Crystal & Symmetry & System & Method & Remark & Result \\
\hline
Ca2PtGe2 & C2/m & neutral Pt-on-Ge antisite defect (9-fold site), 30-atom supercell & optB88-vdW & - & density of states within about 0.4 eV of the Fermi energy 0.441 states/eV per atom \\
Cd5SSe3Te & Cm & neutral Se vacancy (site 2 of 3), supercell size: 30 atoms, reference: pure elements & mBEEF & doubtful: it includes the strain energy of another functional's geometry & energy of formation 2.85 eV \\
PtAuAg2 & Pmm2 & (1 1 0)-oriented surface, 4.6 Å thick film & vdW-DF-cx & - & electron work function 5.27 eV \\
BaCu2P4 & Fddd & (0 1 0)-oriented surface, 12.6 Å thick film & HSE12s & - & electron work function 3.66 eV \\
Cs2BaCd2Se4 & C2/m & Cl substituting for Se (3-fold site), 1/12 substitution & r²SCAN+D4 & - & net spin magnetization integrated over the cell 1 μB; largest on-site spin moment 0.157 μB \\
Cr3Si-type Mo3Sn & - & Ge substituting for Mo, 1/24 substitution & HSE06 & - & density of states within about 0.4 eV of the Fermi energy 0.462 states/eV per atom \\
InAl3P3As & Cm & neutral In vacancy, 48-atom supercell & DD-r²SCANH & - & net spin magnetization integrated over the cell 3 μB; largest on-site spin moment 0.434 μB \\
tetragonal CePdAl3 & - & (1 0 0)-oriented surface, 4.3 Å thick film & MS-PBEl & - & density of states within about 0.2 eV of the Fermi energy 1.564 states/eV per atom \\
BaMg11Zn & P-1 & - & vdW-DF3-opt1 & - & density of states within about 0.4 eV of the Fermi energy 0.469 states/eV per atom \\
LaAlSi2 & P-3m1 & - & r2SCAN & - & E_f -0.56 eV/atom \\
Y8Zn2In & C2/m & - & r2SCAN & - & density of states within about 0.4 eV of the Fermi energy 0.845 states/eV per atom \\
HfPd9Zn2 & P4/mmm & - & WC & - & density of states within about 0.4 eV of the Fermi energy 0.798 states/eV per atom \\